rhombohedral cesium germanium bromide (R3m), +2.25% shear deformation between [0001] and [11-20] | r2SCAN+D3(BJ) | hole eff. mass (directional harmonic avg.): 0.064 m_e